Calculated properties

compound  space group  case  method  volume [Å³/atom]
Ge2SiC  P3m1  -1.5% (0001) biaxial strain  GFN1-xTB (tight binding)  17.8